DFT results

crystal & space group & case & functional & result \\
\hline
LuOF & R-3m & interstitial Li & the study of a defect (r²SCAN, against HSE06's band edges) & defect formation energy (DFE) with EF at the center of the band gap, under defect-favoring growth conditions -0.10 eV; Li_i formation energy (EF at midgap, elemental Li reference) -0.48 eV \\
Li5Bi4S9 & I4/mmm & (101) surface & r²SCAN+rVV10 & WF 5.0 eV \\